Simulation summary

r²SCAN run on LiNbO3-type ZnSnO3 finished: theoretical energy band gap = 2.00 eV; vs experimental value: band gap = 3.4 eV